Calculated properties

## LaZn<sub>3</sub>N<sub>3</sub> (P6<sub>3</sub>/mmc)
r2SCAN meta-GGA results
number of electrons in occupied 2p states per N atom: 4.5
occupied N 2p band centre relative to the VBM: -2.70 eV